Calculated properties

Formula, Space group, Case, Theory, Density of states N(E) averaged over approximately EF ± 0.2 eV [states/eV per atom], ⟨vF⟩ [10⁵ m/s], Degree of spin polarisation around EF [%], Largest local magnetic moment (spin contribution) [μ_B], E_strain [meV/atom], Mean in-plane stress (negative in compression) [GPa]
CoNiO2, R-3m, "-3.6% biaxial strain in the (0001) plane, other dimensions held", GGA-PBEsol, 0.487, 1.775, -97.47, 2.212, 32.11, -17.87